First-principles data

crystal  space group  system  expt.  theory  remark  result
Sn2ZrPbO6  P4mm  -  -  LDA  -  average electron effective mass 0.40 m0
monoclinic Br2 Cl1 H1 K4  P2/m, no. 10  -  -  r²SCAN  -  enthalpy of formation -1.65 eV per atom
tetragonal titanium zirconium oxide Ti$_2$Zr$_2$O  P4/mmm, no. 123  on the lattice of Hf2Zr2O  -  SCAN  -  density of states N(E) averaged over approximately E$_F$ ± 0.2 eV 0.904 states/eV per atom
monoclinic intermetallic MoAu$_5$  P2/m, no. 10  +1.6% biaxial strain in the (001) plane  -  SevenNet-l3i5 (machine-learned potential)  -  strain energy 1.013 meV/atom; half-trace of the in-plane stress tensor (compression negative) 0.494 GPa
monoclinic ordered Zr$_{0.5}$Ti$_{0.5}$Se$_2$  P2/m, no. 10  -2% uniaxial strain along [010]  -  r²SCAN+D3(BJ)  -  longest Se–X distance (X = first-shell neighbor) 2.672 Å; average strain perpendicular to the loading direction 0.400 %
rhombohedral ordered Sn$_{0.5}$Ge$_{0.5}$Se$_{0.5}$Te$_{0.5}$  R3m, no. 160  -  -  rVV10  -  stiffness matrix element C13 23.24 GPa; stiffness matrix element C33 38.07 GPa; stiffness matrix element C44 14.84 GPa; Poisson's ratio (Voigt–Reuss–Hill average) 0.299; longitudinal wave velocity of the polycrystalline aggregate 3.142 km s⁻¹; v$_t$ (polycrystal) 1.682 km s⁻¹
hexagonal cobalt nitride CoN  P6$_3$mc, no. 186  -  -  rSCAN  -  density of states N(E) averaged over approximately E$_F$ ± 0.2 eV 0.626 states/eV per atom; mean Fermi velocity ⟨v$_F$⟩ 4.570 10⁵ m/s
Pb2Cd3SeTe4  Immm  -  -  SevenNet-0 (machine-learned potential)  without LO-TO splitting  maximum zone-center phonon frequency (no LO-TO splitting) 128 1/cm
monoclinic ordered Sn$_{0.5}$Ge$_{0.5}$  C2/m, no. 12  -0.8% biaxial strain in the (001) plane  -  PET-MAD-S 1.6 (machine-learned potential)  -  mean atomic volume 28.7 Å^3/atom
tetragonal ordered Hf$_{0.5}$Zr$_{0.25}$Ti$_{0.25}$O$_2$  P$\bar{4}$2m, no. 111  +0.5% biaxial strain in the (001) plane  -  r²SCANh  -  calculated minimum direct band gap 4.834 eV
TaPd7  C2/m  -  -  GFN1-xTB (tight binding)  -  lowest zone-centre optic mode frequency (negative when imaginary) 82.56 1/cm
rhombohedral ordered MoS$_{0.5}$Se$_{0.5}$Te  R3m, no. 160  -  -  rVV10  -  mean atomic volume 22.9 Å^3/atom
orthorhombic ordered Mg$_{0.25}$Hg$_{0.75}$S$_{0.25}$Te$_{0.75}$  Amm2, no. 38  -  -  HSEsol  -  calculated minimum direct band gap 0.166 eV
orthorhombic ordered TaGa$_{0.75}$Al$_{0.25}$  Pmm2, no. 25  +1% uniaxial strain along [001]  -  LDA  -  density of states N(E) averaged over approximately E$_F$ ± 0.2 eV 0.243 states/eV per atom
tetragonal vanadium nitride V$_2$N  P4$_2$/mnm, no. 136  -  V2N (P-31m): formation enthalpy = -264.5 kJ/mol (298 K)  AM05  -  enthalpy of formation -0.99 eV per atom
trigonal scandium indium aluminum oxide ScInAl$_2$O$_6$  P$\bar{3}$m1, no. 164  -  -  PBEsol  -  average electron effective mass 0.43 m0
cubic intermetallic YNi$_4$Cd  F$\bar{4}$3m, no. 216  -0.5% biaxial strain in the (001) plane  -  r²SCAN  -  theoretical density 8.598 g/cm3; average nearest-neighbor distance 2.578 Å; min. Y–1NN distance 2.881 Å; longest Y–X distance (X = first-shell neighbor) 3.013 Å; strain along the (001) plane normal 0.475 %
orthorhombic calcium lead bismuth oxide Ca$_4$PbBi$_2$O$_2$  Pmm2, no. 25  -  -  LAK  -  average electron effective mass 0.23 m0
YCo2Sb2  I4/mmm  -  -  LDA  -  mean atomic volume 18.2 Å^3/atom
orthorhombic intermetallic Ta$_3$Mo$_5$  Imm2, no. 44  at 2 GPa  -  r²SCAN+rVV10  -  calculated energy band gap 0.00 eV
trigonal intermetallic YScAu$_2$Pb$_2$  P3m1, no. 156  -  -  HSE06  doubtful: it includes the strain energy of another functional's geometry  enthalpy of formation -0.64 eV per atom
cubic cesium sodium titanium chloride Cs$_2$NaTiCl$_6$  Fm$\bar{3}$m, no. 225  at 1.5 GPa  -  r²SCAN  -  spin polarization around the Fermi energy 100 %; maximum atom-resolved spin moment 0.874 μ_B
trigonal titanium cobalt silicide TiCo$_2$Si$_6$  P$\bar{3}$m1, no. 164  -3% biaxial strain in the (11-20) plane  -  PET-OMat-S (machine-learned potential)  -  strain energy 17.81 meV/atom; half-trace of the in-plane stress tensor (compression negative) -7.000 GPa
tetragonal cobalt indium tin antimonide Co$_4$InSn$_2$Sb  I4/mmm, no. 139  on the lattice of Ag4InSn2Sb  -  GAM  -  net magnetization 0.83 μB per atom